Calculated properties

Calculations on PbUCl6 [P-31c, #163] with r2SCAN+U yield a magnetic moment at the U site of 1.89 Bohr magnetons. With r2SCAN+rVV10, we obtain for NaCeP2Se6 [P21/c, #14] a magnetic moment at the Ce site of 1.00 Bohr magnetons. With r2SCAN+U, we obtain for MgWF6 [R-3, #148] a magnetic moment at the W site of 0.96 Bohr magnetons. Calculations on KUS2 [R-3m, #166] with r2SCAN+rVV10 yield a magnetic moment at the U site of 2.52 Bohr magnetons. Calculations on Ce3Ni2B2N3 [I4/mmm, #139] with DFT (r2SCAN) yield a magnetic moment at the Ni site of 0.06 Bohr magnetons. With r2SCAN+rVV10, we obtain for Na2MgUTe4 [P2/m, #10] a magnetic moment at the U site of 2.21 Bohr magnetons. With DFT (r2SCAN), we obtain for Hf3Fe2In3 [P-62m, #189] a magnetic moment at the Hf site of -0.29 Bohr magnetons and a magnetic moment at the Fe site of 2.08 Bohr magnetons. Calculations on K2Ac2US6 [C2/m, #12] with r2SCAN+rVV10 yield a magnetic moment at the U site of 1.90 Bohr magnetons.